DFT results

triclinic C16H10O10Zn2 (space group P-1, #2) was studied in r²SCAN+rVV10, where its mean electron effective mass equals 8.50 m_e.